First-principles data

vanadium cadmium carbide (V$_{6}$Cd$_{3}$C$_{4}$) in P$\bar{3}$1m, #162 by r2SCAN meta-GGA → density 7.07 g/cm³, energy above competing phases 28 meV/atom, cohesive energy 5.18 eV/atom, states at Fermi level 0.46 per eV per atom
magnesium aluminum germanide (MgAl$_{2}$Ge$_{2}$) in P$\bar{3}$m1, #164, (10$\bar{1}$0) face by r2SCAN meta-GGA → work function 3.57 eV
WRu3 in P63/mmc, (20-21) surface by r2SCAN meta-GGA → surface energy 3.00 J/m²
MgAl2GeP4 in I-4 by HSE06 hybrid DFT → computed band gap 1.96 eV
zinc beryllium selenide (ZnBeSe$_{2}$) in Pna2$_{1}$, #33 by r2SCAN meta-GGA → bulk modulus 72 GPa
CuGePS in Pca2$_{1}$, #29 by the study of doping limits (r²SCAN, against HSE06's band edges) → p-type doping limit above the valence-band top -0.51 eV, n-type doping limit below the conduction-band bottom 0.24 eV
Ni$_{13}$Pd$_{4}$PtIn$_{6}$N$_{4}$(010) surface in Pmm2, #25, spin-restricted by r2SCAN meta-GGA → surface energy 1.35 J/m²
Mg-Hf-Zn-Al compound MgHf$_{2}$ZnAl$_{8}$ in Imm2, #44 by r2SCAN meta-GGA → volume 16.8 Å³ per atom
rhombohedral perovskite LaAlO$_{3}$ by PBEsol, with faces that a learned potential relaxed and DFT didn't → formation energy of a 5 nm particle, from slabs that a learned potential relaxed and DFT didn't -3.247 eV per atom
tantalum selenide (TaSe$_{3}$) in P2$_{1}$/m, #11 by r²SCAN+rVV10 → volume 21.8 Å³ per atom
In$_{4}$SnSe$_{2}$S$_{6}$ in Cm, #8 by r²SCAN+rVV10 → density 4.97 g/cm³, energy above competing phases 20 meV/atom, cohesive energy 3.59 eV/atom
calcium cadmium oxide (Ca$_{3}$Cd$_{2}$O$_{5}$) in Immm, #71 by r²SCAN+rVV10 → volume 13.3 Å³ per atom
La-Sn compound La$_{5}$Sn$_{4}$ in Pnma, #62 by r2SCAN meta-GGA (remark: the magnetic order is undecided) → magnetic moment 0.09 μB per atom
W-Al compound WAl in P4/nmm, #129 by r2SCAN meta-GGA → shear modulus 124 GPa, Young's modulus 308 GPa
NaW$_{4}$Si$_{9}$P$_{15}$ in P$\bar{3}$m1, #164 by r²SCAN+rVV10 → density 4.30 g/cm³, energy above competing phases 34 meV/atom, cohesive energy 4.81 eV/atom
Gd3ZnO in Pm-3m by r²SCAN+rVV10 → magnetic moment 0.00 μB per atom
Nb-Cu-Zn-Al compound Nb$_{2}$CuZn$_{2}$Al in C2/m, #12 by r2SCAN meta-GGA → density 7.71 g/cm³, energy above competing phases 7 meV/atom, cohesive energy 4.17 eV/atom, states at Fermi level 0.41 per eV per atom
Ti2Au2BN in P-3m1 by r2SCAN meta-GGA → magnetic moment 0.00 μB per atom
molybdenum technetium carbide (Mo$_{2}$Tc$_{2}$C$_{3}$) in P$\bar{6}$m2, #187, (20$\bar{2}$1) face by r2SCAN meta-GGA → surface energy 3.33 J/m²
zirconium tantalum carbide (Zr$_{3}$Ta$_{8}$C$_{7}$) in C2/m, #12, (30$\bar{2}$) face by r2SCAN meta-GGA → work function 3.67 eV
Zr-Pt-Al compound ZrPt$_{5}$Al in P4/mmm, #123, (113) face by r2SCAN meta-GGA → work function 4.96 eV
GeMoAs$_{23}$Te$_{24}$Se$_{23}$ in P1, #1 by r²SCAN+rVV10 → magnetic moment 0.00 μB per atom
CsNi$_{6}$Ir$_{3}$In$_{8}$Sb$_{2}$ in R$\bar{3}$m, #166 by r²SCAN+rVV10 → volume 20.3 Å³ per atom
W-Mn-Sn compound WMn$_{4}$Sn$_{4}$ in C2/m, #12 by r2SCAN meta-GGA → volume 19.6 Å³ per atom
copper silicide (Cu$_{6}$Si) in R$\bar{3}$m, #166, (10$\bar{1}$1) face by r2SCAN meta-GGA → surface energy 1.58 J/m²
copper iron molybdenum oxide (CuFeMo$_{2}$O$_{8}$) in C2/c, #15 by HSE06 hybrid DFT → computed least direct gap 1.53 eV, density 4.23 g/cm³
magnesium gallium nitride (Mg$_{3}$GaN) in Pm$\bar{3}$m, #221, (310) face by r²SCAN+rVV10 → work function 3.62 eV
rubidium hafnium nitride (RbHf$_{5}$N$_{6}$) in P$\bar{3}$m1, #164 by r2SCAN meta-GGA → bulk modulus 189 GPa
sodium strontium bismuth selenide (NaSr$_{3}$BiSe$_{2}$) in C2, #5 by r2SCAN meta-GGA → density 4.84 g/cm³, cohesive energy 3.57 eV/atom
4H-SiC in P63mc by r2SCAN meta-GGA → binding energy of a hydrogen-like donor 53.8 meV, orbital radius of a hydrogen-like donor 13.4 Å, static permittivity that screens a point charge 10.0
copper beryllium oxide (Cu$_{2}$Be$_{3}$O$_{5}$) in I$\bar{4}$m2, #119, (103) face by r²SCAN+U (remark: may be polar) → surface energy 1.44 J/m²
niobium molybdenum nitride (NbMoN$_{3}$) in Cmcm, #63 by r2SCAN meta-GGA → formation energy -0.67 eV per atom